First-principles data

Formula & Case & Theory & Zinc-67 nuclear quadrupole coupling constant (NQCC) [MHz] & η$_{Q}$ & Atomic spin population (Voronoi partitioning) [electrons] & net s-electron spin within the atom's projector augmented-wave sphere [electrons] & PAW-sphere p spin population of the atom [electrons] & d-projected spin magnetization within the atom's PAW sphere [electrons] \\
\hline
B4 zinc(II) oxide & copper-nitrogen pair ($\mathrm{Cu_{Zn}}$–$\mathrm{N_{O}}$), charge +2, spin 1, about Cs symmetry, nucleus: Zn with 3 O at 1.95 Å and 1 N at 2.13 Å, 2.13 Å from the atom with the most spin & DFT-HSE06 & 32.9 & 0.13 & 0.020 & 0.002 & 0.005 & 0.010 \\